- CuSn2 intermetallic (space group No. 225): PET-OMat-S (machine-learned potential) volume per atom 22.9 Å³ per atom